Computed values

DFT (PBEsol) gives Hf2TaNbC4 (P2/m) a Debye temperature Θ_D from the average sound velocity of 611.3 K.